When the (101) surface of BeTa2 in I4/mcm (9.4 Å film) is calculated with DFT (PBEsol), the WF is 4.15 eV. We ran revPBE on a thin (110)-oriented layer of nickel monoaluminide (with a thickness of about 8 Å) and found that its WF is 4.62 eV.